Calculated properties

| Crystal | Symmetry | System | Theory | Remark | Result |
|---|---|---|---|---|---|
| amorphous La2O3 on amorphous HfO2 | - | O atom (bonded to 4 La at 2.35 to 2.54 Å; 2.4 Å from the defect's centre; 3.1 Å into the amorphous La2O3 from the interface) at an O vacancy (charge +2; 3.5 Å into the amorphous La2O3 from the interface) in a stack | HSE06 ΔSCF | atoms' shifts narrowly missed their lab check; one small model of the interface; includes a wider rearrangement of the stack | change in the same atom's O 1s binding energy on introducing the defect 0.11 eV |
| In-Ga-Zn oxide (amorphous, 3:2:1 metal atomic ratio) | - | O atom (neighbours Ga at 1.83 Å (which has 4 O), Zn at 1.92 Å (4 O), In at 2.12 Å (5 O); 2.49 Å from the defect) at an O vacancy with one H 2.4 Å away (charge -1; as H on metal; the missing O was bonded to 1 In, 1 Ga and 2 Zn; the metals nearest to the vacant site are In at 1.7 Å, In at 1.9 Å, Ga at 2.5 Å, In at 2.5 Å and In at 3.4 Å) | r2SCAN ΔSCF | not checked against measurements; a learned potential made the glass; it may ionize in a larger cell; metals trap two of the electrons, and in HSE06 such forms are almost never as stable as charge +1; without the cell's charged background, about 0.2 eV higher per unit of positive charge | O 1s chemical shift in binding energy, referenced to the average of all O sites in the defect-free film -0.52 eV |
| amorphous SiO2 capped with amorphous Hf0.5Zr0.5O2 | - | O atom (bonded to 3 Zr at 2.02 to 2.12 Å; 2.8 Å from the defect's centre; 5.6 Å into the amorphous Hf0.5Zr0.5O2 from the interface) at interstitial H (charge -1; 3.0 Å into the amorphous Hf0.5Zr0.5O2 from the interface) in a stack | r2SCAN ΔSCF on HSE06 geometries | atoms' shifts narrowly missed their lab check; one small model of the interface | change in the same atom's O 1s binding energy on introducing the defect -0.17 eV |
| amorphous In3GaZn2O8 capped with amorphous Al2O3 | - | O atom (bonded to 1 Zn at 1.88 Å, 1 Ga at 1.92 Å and 1 In at 2.05 Å; 1.7 Å from the defect's centre; 5.9 Å into the amorphous In3GaZn2O8 from the interface) at an O vacancy (charge +2; 6.8 Å into the amorphous In3GaZn2O8 from the interface) in a stack | HSE06 ΔSCF | atoms' shifts narrowly missed their lab check; one small model of the interface; includes a wider rearrangement of the stack; an unsure alignment | ΔBE(O 1s) vs. the interior mean of defect-free amorphous In3GaZn2O8 0.26 eV |
| hydroxylated α-Al2O3(0001), with 15.3 bridging OH per nm² | - | O atom (in a molecule with no bond to the surface; bonded to H and O; accepting an H bond from O, donating an H bond to O) of intact adsorbed H2O2, coverage 0.73 per nm² | PBEsol ΔSCF on r2SCAN+rVV10 geometries | not checked against measurements; less sure, as electrons probably drifted into a level that the hole pulls down | O 1s XPS chemical shift vs. O bonded to both H and O in the free H2O2 molecule -2.78 eV |
| clean monoclinic HfO2(-111) surface | - | O atom (bonded to H and C, and to Hf of the surface; donating an H bond to O) of intact adsorbed EtCOOH, surface coverage 0.76 nm⁻² | r2SCAN ΔSCF on r2SCAN+rVV10 geometries | not checked against measurements; at best metastable, as a reacted form is lower; a bond of the surface opens | core-level O 1s binding-energy shift (relative to O bonded to H and C in gaseous EtCOOH) -2.30 eV; initial-state part of the O 1s shift (relative to O bonded to H and C in gaseous EtCOOH) -0.10 eV; final-state (screening) part of the O 1s shift (relative to O bonded to H and C in gaseous EtCOOH) -2.20 eV |
| amorphous In-Zn oxide (In:Zn = 5:1) | - | O atom (neighbours Zn at 1.88 Å (which has 4 O), In at 2.03 Å (5 O), In at 2.08 Å (5 O); 2.62 Å from the defect) at an O vacancy holding one H (charge +1; as H on metal; the missing O was bonded to 3 In; nearest metals In at 2.0 Å, In at 2.3 Å, In at 2.3 Å, Zn at 3.0 Å and In at 3.4 Å) | r2SCAN ΔSCF | not checked against measurements; a learned potential made the glass; without the cell's charged background, about 0.2 eV higher per unit of positive charge | O 1s chemical shift in binding energy, referenced to the average of all O sites in the defect-free film 0.07 eV |
| rhombohedral AlLaO3 | - | H interstitial paired with a H interstitial, charge +2, atom: O with 1 H at 0.98 Å, 2 Al at 1.96 to 2.03 Å and 4 La at 2.59 to 3.03 Å, 1.0 Å from the defect | HSE06 ΔSCF on r2SCAN geometries | such values missed their lab check | O 1s binding energy shift with respect to the pristine bulk 2.64 eV |
| amorphous InGaZn4O7 capped with amorphous Al2O3 | - | O atom (bonded to 2 Al at 1.68 to 1.69 Å with an angle of 131°; 3.0 Å into the amorphous Al2O3 from the interface) in a stack | PBEsol ΔSCF on HSE06 geometries | atoms' shifts narrowly missed their lab check; one small model of the interface | O 1s XPS peak shift towards higher binding energy from the average position inside the amorphous Al2O3 -1.28 eV; O 1s binding energy shift without final-state screening, measured from the average line inside the amorphous Al2O3 -1.27 eV; O 1s binding-energy shift due to final-state effects (reference: average line inside the amorphous Al2O3 film) -0.01 eV |
| amorphous Al2O3 on amorphous SiO2 | - | O atom (bonded to 2 Si at 1.60 to 1.62 Å with an angle of 125°; 4.2 Å from the defect's centre; 2.8 Å into the amorphous SiO2 from the interface) at an O vacancy (charge 0; 2.9 Å into the amorphous SiO2 from the interface) in a stack | PBEsol ΔSCF on HSE06 geometries | atoms' shifts narrowly missed their lab check; one small model of the interface | change in the same atom's O 1s binding energy on introducing the defect 0.02 eV; initial-state contribution to the O 1s core-level shift relative to the same atom without the defect 0.01 eV; core-hole screening contribution to the O 1s shift with respect to the same atom in the absence of the defect 0.01 eV |
| amorphous indium-zinc oxide (1:5 In:Zn) | - | O atom (neighbours Zn at 1.89 Å (which has 4 O), Zn at 1.96 Å (4 O), Zn at 2.00 Å (5 O), Zn at 2.18 Å (5 O)), pristine, quenched model 4 | LAK ΔSCF on r2SCAN geometries | not checked against measurements; a learned potential made the glass | O 1s chemical shift in binding energy, referenced to the average of all O sites in the defect-free film -0.20 eV |
| a-HfO2-coated WS2 monolayer | - | O atom (bonded to 3 Hf at 2.01 to 2.28 Å; 2.4 Å from the defect's centre; 3.7 Å into the amorphous HfO2 from the interface) at an O vacancy (charge +2; 2.1 Å into the amorphous HfO2 from the interface) in a stack | HSE06 ΔSCF on HSE06+D3(BJ) geometries | atoms' shifts narrowly missed their lab check; one small model of the interface; includes a wider rearrangement of the stack | ΔBE(O 1s) vs. the interior mean of defect-free amorphous HfO2 0.72 eV |
| β-Si3N4(0001) with 6.0 NH2 and 6.0 NH per nm² | - | O atom (in a molecule with no bond to the surface; bonded to C and Hf) of intact adsorbed Hf(MeCp)2Me(OMe), coverage 0.67 per nm² | HSE06 ΔSCF on r2SCAN+rVV10 geometries | not checked against measurements | core-level O 1s binding-energy shift (relative to O bonded to C and Hf in gaseous Hf(MeCp)2Me(OMe)) -1.09 eV |
| bare GaN(10-10) surface | - | O atom (bonded to N, and to Ga of the surface) of intact adsorbed N2O, surface coverage 1.01 nm⁻² | r2SCAN ΔSCF on r2SCAN+rVV10 geometries | not checked against measurements | O 1s core-level shift (CLS) from the line of O bound to N in gas-phase N2O -5.41 eV; ΔBE_initial(O 1s) vs. O bonded to N in N2O(g) -2.18 eV; final-state contribution to the O 1s core-level shift relative to O bonded to N in gas-phase N2O -3.23 eV |
| hydroxylated (0001) slab of hexagonal La2O3 (OH coverage: 10.0 nm⁻²) | - | surface O atom (bonded to 3 La, and to B of the adsorbate; 0.8 Å below the adsorbate-free surface's top heavy atom) beside reacted B2H6 (rearranged), surface coverage 0.83 nm⁻² | r2SCAN ΔSCF on r2SCAN+rVV10 geometries | its lab check passed, but had no case like this; one of several forms of this termination; the surface is metastable, as it has a lower form; the substrate's O line converged slowly; other products may be lower; a little less sure, as it converged slowly | O 1s chemical shift referenced to the substrate's own O 1s line 1.75 eV; relaxation contribution to the O 1s chemical shift with respect to the substrate peak 0.87 eV |
| Al2O3 on As-terminated In0.5Ga0.5As(001) | - | O atom (bonded to 3 Al at 1.77 to 1.87 Å; 2.7 Å from the defect's centre; 2.2 Å into the amorphous Al2O3 from the interface) at an O vacancy with added F (charge +1; 0.9 Å into the amorphous Al2O3 from the interface) in a stack | r2SCAN ΔSCF on HSE06 geometries | atoms' shifts narrowly missed their lab check; one small model of the interface; the alloy is an ordered stand-in | change in the same atom's O 1s binding energy on introducing the defect 0.96 eV |
| HfSiO4 | No. 141 | Hf-site Ti paired with O-site N, charge +1, atom: O with 1 N at 1.51 Å, 1 Si at 1.73 Å and 1 Ti at 2.05 Å, 1.5 Å from the defect | r2SCAN ΔSCF | such values missed their lab check | O 1s binding energy shift with respect to the pristine bulk 2.54 eV; O 1s initial-state CLS vs. defect-free bulk 2.98 eV; ΔE_B(O 1s) due to final-state effects (vs. the pristine host) -0.44 eV |
| SiO2 on the polar faces of GaN | - | O atom (bonded to 1 Si at 1.62 Å and 1 Ga at 1.82 Å with an angle of 125°; 2.7 Å from the defect's centre; 1.0 Å into the amorphous SiO2 from the interface at the Ga face (0001) of GaN) at an O vacancy (charge 0; 0.7 Å into the amorphous SiO2 from the interface at the Ga face (0001) of GaN) in a stack | HSE06 ΔSCF | atoms' shifts narrowly missed their lab check; one small model of the interface | change in the same atom's O 1s binding energy on introducing the defect -0.32 eV |
| Al2O3-on-silicon system with (001) substrate orientation | - | O atom (bonded to 2 Si at 1.72 to 1.75 Å and 1 Al at 1.99 Å; 5.5 Å from the defect's centre; 0.1 Å into the amorphous Al2O3 from the interface) at interstitial H (charge +1; 1.5 Å into the amorphous Al2O3 from the interface) in a stack | HSE06 ΔSCF | atoms' shifts narrowly missed their lab check; one small model of the interface | change in the same atom's O 1s binding energy on introducing the defect 0.34 eV |
| In-Ga-Zn oxide (amorphous, 1:1:4 metal atomic ratio) | - | O atom (neighbours Ga at 1.85 Å (which has 4 O), Zn at 1.93 Å (5 O), Zn at 1.93 Å (4 O)), pristine, quenched model 5 | HSE06 ΔSCF on r2SCAN geometries | not checked against measurements; a learned potential made the glass | O 1s chemical shift in binding energy, referenced to the average of all O sites in the defect-free film 0.14 eV |
| bare Pt(111) | - | O atom (in CH2O; bonded to C, and to 2 Pt of the surface) of the adsorbed product of the step OMe* → H2C=O* + H* (earlier: OMe is adsorbed alone), coverage 0.94 per nm² | RPBE ΔSCF on r2SCAN+rVV10 geometries | not checked against measurements; the program warned about the relaxation's electronic state; the product may have lower forms | core-level O 1s binding-energy shift (relative to O bonded to H and C in gaseous MeOH, after adding the adsorbate-free surface's work function) -3.20 eV |
| SiO2/4H-SiC structure (polar faces) after nitridation | - | O atom (bonded to 1 H at 0.97 Å and 2 Si at 1.77 to 1.80 Å; bonded to the added H; 0.9 Å into the amorphous SiO2 from the interface at the Si face (0001) of 4H-SiC) at interstitial H (charge +1; 1.4 Å into the amorphous SiO2 from the interface at the Si face (0001) of 4H-SiC) in a stack | PBEsol ΔSCF on HSE06 geometries | atoms' shifts narrowly missed their lab check; one small model of the interface | ΔBE(O 1s) vs. the interior mean of defect-free amorphous SiO2 2.54 eV; O 1s ΔBE (initial-state part, ref. mean BE inside a-SiO2 without the defect) 3.01 eV; core-hole relaxation contribution to the O 1s chemical shift vs. the defect-free a-SiO2 interior average -0.47 eV |
| amorphous SiO2 bearing 2.1 trimethylsiloxy (OSiMe3) groups and 2.1 OH per nm² | - | O atom (in C2HF3O2; bonded to C, and to Si of the surface) of reacted CF3COOH (turned into C3H4F3O2 (with CH3 from the slab, on Si)), surface coverage 0.69 nm⁻² | HSE06 ΔSCF on r2SCAN+rVV10 geometries | not checked against measurements; one small patch, and a learned potential made the glass; the surface is metastable, as it has a lower form; other products may be lower | O 1s core-level shift (CLS) from the line of O bound to C in gas-phase CF3COOH -2.42 eV |
| pristine Cu(111) | - | O atom (bonded to H and C, and to Cu of the surface) of intact adsorbed tBuOH, surface coverage 1.14 nm⁻² | r2SCAN ΔSCF on r2SCAN+rVV10 geometries | not checked against measurements | core-level O 1s binding-energy shift (relative to O bonded to H and C in gaseous tBuOH, after adding the adsorbate-free surface's work function) -0.73 eV; initial-state part of the O 1s shift (relative to O bonded to H and C in gaseous tBuOH, after adding the adsorbate-free surface's work function) 2.12 eV; final-state (screening) part of the O 1s shift (relative to O bonded to H and C in gaseous tBuOH, after adding the adsorbate-free surface's work function) -2.85 eV |